GGA-PBEsol predicts that C3Si (#115) (ε_biax = +1.5% in the (001) plane) has a calculated smallest direct gap of 1.555 eV.
HSEsol gives K2NbO6Sb (#123) a calculated smallest direct gap of 2.757 eV.